DFT results

At the B3LYP-D4/C-PCM level, the GeHF2-GeH3 + CH3COOOH reaction (aqueous Ge-Ge oxidation, cluster model of Ge) (3 further explicit waters, etchant at 1 mol/L, multistep oxidation) (remark: this method missed its lab check; ωB97M-V's barriers for Ge and SiGe are far above those from measured etch rates) shows a free energy rise between the two structures that determine the ωB97M-V barrier (25 °C) of 89.3 kJ/mol.

At the B3LYP-D4/C-PCM level, aqueous-phase scission of the germanium–oxygen bond in GeH2(SiH3)-OH (a molecular model for SiGe) by the HF2⁻ ion (3 further explicit waters, etchant at 1 mol/L, associative path) (remark: this method missed its lab check) shows a free energy rise between the two structures that determine the ωB97M-V barrier (25 °C) of 50.5 kJ/mol.